First-principles data

## hexagonal yttrium oxysulphide (11-20) surface, film thickness 7.5 Å
vdW-DF-cx results
remark: doubtful: it includes the strain energy of another functional's geometry
surface energy: 1.5 J/m^2